clean (100) surface of TiN, C atom (bonded to 3 H and C; one of 3 alike) of intact adsorbed NEt3, coverage 0.86 per nm²; r²SCAN on r²SCAN+rVV10 geometries (remark: the hole is probably overscreened in this small cell); Bader charge of C with the core hole (hole charge included) -1.16 e; adsorbate's uptake of Bader electrons in response to core ionisation (overstates the charge transfer) 0.54
(0001)-oriented β-Si$_{3}$N$_{4}$ with surface concentrations of 6.0 × 10¹⁴ NH$_{2}$/cm² and 6.0 × 10¹⁴ NH/cm², C atom (in C12H27HfO3; bonded to 3 H and C; one of 9 alike) of the adsorbed product of the step N-H* + Hf(OtBu)4 → N-Hf(OtBu)3* + tBuOH, coverage 0.67 per nm²; r²SCAN on r²SCAN+rVV10 geometries (remark: the product may have lower forms); net Bader charge of the carbon atom in the ground state 0.02 e; Bader charge of C with the core hole (hole charge included) -1.10 e; adsorbate's uptake of Bader electrons in response to core ionisation (overstates the charge transfer) 0.08; range of initial-state C 1s core-level shifts among like atoms (max − min) 0.24 eV
bare (0001) surface of α-Al$_{2}$O$_{3}$, C atom (bonded to H and 2 C) of intact adsorbed thiophene, coverage 0.73 per nm²; r²SCAN on r²SCAN+rVV10 geometries; net Bader charge of the carbon atom in the ground state 0.05 e; Bader charge of C with the core hole (hole charge included) -1.21 e; adsorbate's uptake of Bader electrons in response to core ionisation (overstates the charge transfer) 0.10
gaseous trifluoroacetic acid (CF3COOH), C atom (bonded to 2 O and C), isolated molecule; r²SCAN on r²SCAN+rVV10 geometries; net Bader charge of the carbon atom in the ground state 1.72 e; Bader charge of C with the core hole (hole charge included) 0.61 e
clean m-HfO$_{2}$(001), C atom (in C2H3O; bonded to 3 H and C) of reacted acetic acid (split into C2H3O (on Hf and O) and OH (on Hf)), coverage 0.95 per nm²; r²SCAN on r²SCAN+rVV10 geometries (remark: the surface is metastable, as it has a lower form; other products may be lower); net Bader charge of the carbon atom in the ground state -0.03 e; Bader charge of C with the core hole (hole charge included) -1.10 e; adsorbate's uptake of Bader electrons in response to core ionisation (overstates the charge transfer) 0.21
clean Rh(111) surface, C atom (in C2H5Zn; bonded to 2 H, C and Zn) of the adsorbed product of the step ZnEt2 → ZnEt* + Et*, coverage 1.01 per nm²; r²SCAN on r²SCAN+rVV10 geometries (remark: the product may have lower forms); net Bader charge of the carbon atom in the ground state -0.24 e; Bader charge of C with the core hole (hole charge included) -1.12 e; adsorbate's uptake of Bader electrons in response to core ionisation (overstates the charge transfer) 0.67
clean W(110) surface, C atom (bonded to 2 H and 2 C; one of 2 alike) of intact adsorbed BuOH, coverage 0.88 per nm²; r²SCAN on r²SCAN+rVV10 geometries; net Bader charge of the carbon atom in the ground state 0.03 e; Bader charge of C with the core hole (hole charge included) -1.08 e; adsorbate's uptake of Bader electrons in response to core ionisation (overstates the charge transfer) 0.35; range of initial-state C 1s core-level shifts among like atoms (max − min) 0.17 eV
bare C54-TiSi2(001), C atom (bonded to 3 F and C) of intact adsorbed CF3COOH, coverage 0.64 per nm²; r²SCAN on r²SCAN+rVV10 geometries (remark: the thin slab distorts; the surface is metastable, as it has a lower form); net Bader charge of the carbon atom in the ground state 1.83 e; Bader charge of C with the core hole (hole charge included) 0.82 e; adsorbate's uptake of Bader electrons in response to core ionisation (overstates the charge transfer) 0.49
Ru(0001), with a quarter layer of O in hcp hollows (2×2), C atom (bonded to 2 H and 2 C; one of 2 alike) of intact adsorbed BuOH, coverage 0.99 per nm²; r²SCAN on r²SCAN+rVV10 geometries; net Bader charge of the carbon atom in the ground state 0.02 e; range of initial-state C 1s core-level shifts among like atoms (max − min) 0.27 eV
bare NiAl(110), C atom (in C2H3O; bonded to O and C, and to Ni of the surface) of reacted acetic acid (split into C2H3O (on Al and Ni) and OH (on Al and Ni)), coverage 1.08 per nm²; r²SCAN on r²SCAN+rVV10 geometries (remark: other products may be lower); net Bader charge of the carbon atom in the ground state 0.54 e; Bader charge of C with the core hole (hole charge included) -0.36 e; adsorbate's uptake of Bader electrons in response to core ionisation (overstates the charge transfer) 1.17
clean, dimerized Si$_{0.5}$Ge$_{0.5}$(100) with p(2x2) dimer buckling, C atom (bonded to H and 2 C; one of 3 alike) of intact adsorbed pyridine, coverage 0.82 per nm²; r²SCAN on r²SCAN+rVV10 geometries (remark: one random arrangement of the alloy); net Bader charge of the carbon atom in the ground state 0.17 e; range of initial-state C 1s core-level shifts among like atoms (max − min) 0.28 eV
SiC in P6$_{3}$mc, substitutional C on the Si site at the (3,1) single Shockley stacking fault on the (0001) plane, 4H polytype, Zhdanov numbers counted towards the Si face, charge 0; r²SCAN (VASP); Q$_{Bader}$(C), site nearest the fault plane 0.1 e; nearest-neighbor C–C distance at the site closest to the fault plane 1.681 Å; off-site shift Δr(C) at the site closest to the fault 0.00 Å; Bader charge on C in the bulk-like region far from the fault 0.1 e; d$_{min}$(C–C) far from the fault 1.676 Å; off-center displacement of C far from the fault 0.01 Å